DFT results

HSE06 on r²SCAN geometries gives a Ga atom (bonded to 4 O; 3.38 Å from the defect) at an O vacancy holding one H (charge +1; as H on metal; the missing O was bonded to 2 In and 1 Ga; nearest metals Ga at 1.9 Å, In at 2.3 Å, In at 2.6 Å, Zn at 2.8 Å and In at 3.1 Å) in non-crystalline InGaZnO4 formed by cooling at 270 kelvin per picosecond (remark: such values missed their lab check; a learned potential made the glass) a ⁷¹Ga quadrupole coupling constant (C_Q) of 15.6 MHz.
r²SCAN gives the Σ7 (111) twist grain boundary in fcc Ir (remark: not checked against measurements) a work of separation into two free surfaces of 4.19 J/m2.
r²SCAN on HSE06 geometries predicts that the Mg(Si)-P(Si) associate in α-quartz silicon dioxide (P3221) (charge 0, spin 1/2, about C1 symmetry, nucleus: O with 1 Si at 1.58 Å and 1 Mg at 1.86 Å, 2.81 Å from the atom with the most spin) (remark: HSE06, which gave the structure, may spread the hole too far; in a test radical the isotropic part was over 25% off the all-electron value) has an isotropic hyperfine interaction with the oxygen-17 nucleus of -27.5 MHz and a ¹⁷O dipolar hyperfine coupling T (A∥ = a_iso + 2T) of -30.5 MHz.
r²SCAN+rVV10 predicts that Re on Mo's site beside a vacancy of Se in free-standing monolayer 2H-MoSe2 has a q at E_F = E_VBM + E_g/2 of 0.00 e.
r²SCAN+rVV10 predicts that the reaction [C6H15O3Si]* + Ru(tmm)(CO)3 → [C6H15O3Si]Ru(tmm)(CO)2* + CO (Ru(tmm)(CO)3 = tricarbonyl(trimethylenemethane)ruthenium) at a full inhibitor layer of trimethoxy(propyl)silane (bound by Si(nPr)(OMe)3 → SiC6H15O3* + ½ H2; 1.9 per nm²) on clean Ru(0001) (1.57 nm² supercell) (remark: an unconfirmed saddle) has a Bader partial charge on the reacting O atom in the transition-state structure of -1.40 e, a Bader partial charge on the reacting Ru atom in the transition-state structure of 0.82 e and a Bader partial charge on the reacting C atom in the transition-state structure of 1.17 e.
DD-RSH-CAM gives In(Ti) in rutile titania (remark: a lower state may be missing; this method missed its lab check on levels) a zero-phonon line for electron capture in charge state 0 of 3.26 eV, a relaxation energy for electron capture in charge state 0 of 1.56 eV, a mean phonon energy of the q → q − 1 electron-capture transition with q = 0 of 57 meV, a lower-bound Huang-Rhys factor for capture of an electron by the defect with charge 0 of 27.5, a classical electron capture barrier for charge state 0 of 0.46 eV and a luminescence peak if a centre of charge 0 captures an electron radiatively of 1.70 eV.
r²SCAN+rVV10 gives the reaction Ta-O + NH3 → Ta-NH2 + H-O of one molecule with one Ta-O bond in amorphous Ta2O5 (at one 1.92 Å bond picked for a low product, with the attacked Ta bonded to 5 O, and the leaving O to 2 Ta at an angle of 153° to the bond) (remark: not checked against measurements; a learned potential made the glass; the search is unsure in glasses with a metal) a pre-reactive complex energy relative to the separated reactants (free molecule and empty glass) of -0.81 eV.
ωB97M-V without VV10//ωB97X-D3(BJ) gives gaseous SeH(NHMe) (name: hydrido(methylamido)selenium) (remark: not checked against measurements) a mean electronic polarisability at zero frequency of 7.78 Å3.
transition-state theory on r²SCAN+rVV10 (no better than guessing on published processes) predicts that the initial uptake of bis(ethylcyclopentadienyl)ruthenium after the inhibitor aniline (100 Pa; a layer with a one-molecule gap in each cell wherever it stays) on bare Ru(0001) versus amorphous Si2N2O with 1.7 NH2, 3.4 OH and 3.4 NH per nm² (p_precursor = 10 Pa) (remark: this method missed its lab check on sticking probabilities; first steps on ideal surfaces, not a film's selectivity; one patch of a glass that a learned potential made; the slab has a lower form; this approach missed its lab check on selectivity; uptake on Ru(0001) may be too high; uptake on Si2N2O may be too high) has a log10(R_Ru(0001)/R_Si2N2O) for uptake at 150 °C of 23.9, a log10(R_Ru(0001)/R_Si2N2O) for uptake at 250 °C of 19.2 and a log10(R_Ru(0001)/R_Si2N2O) for uptake at 350 °C of 16.1.
HSE06 gives an O vacancy near the interface of amorphous Al2O3 on amorphous InGaZn4O7 (0.7 Å into the amorphous Al2O3 from interface 1) (remark: one site in one model; shallow levels aren't counted; includes a wider rearrangement of the stack; a lower structure may be missing) a stable charge state q for any E_F in the a-InGaZn4O7 gap of 2 e.
harmonic transition-state theory on optB88-vdW//rev-vdW-DF2 predicts that the reaction MoCp(CO)2(NO)* → MoCp(CO)(NO)* + CO* on Mo(321) precovered with 1.8 (Cp) per nm² (1.67 nm² cell) (remark: the same calculation in rev-vdW-DF2 missed its lab check on clean surfaces' barriers; an adsorbed state may be short-lived; may be too fast, as any rise to the separated fragments isn't counted) has a log10(k_f/s⁻¹) at 200 °C of 8.5, a log10(k_f/s⁻¹) at 300 °C of 9.3 and a log10(k_f/s⁻¹) at 400 °C of 9.8.
r²SCAN on r²SCAN+rVV10 geometries gives a C atom (in C6H18N3Ti; bonded to 3 H and N; one of 6 alike) of the adsorbed product of the step Si-H* + Ti(NMe2)4 → Si-Ti(NMe2)3* + HNMe2 on 2×1-reconstructed Si(100) slab with both atoms of every dimer singly H-terminated (θ = 0.85 nm⁻²) (remark: the product may have lower forms) a Bader effective charge of carbon in the ground state of 0.39 e, a final-state partial charge on C from Bader analysis, including the charge of the core hole of -0.75 e, a Bader electron gain ΔN of the adsorbate in response to core ionization (overestimates the transferred charge) of 0.19 and a range of initial-state C 1s core-level shifts among like atoms (max − min) of 0.12 eV.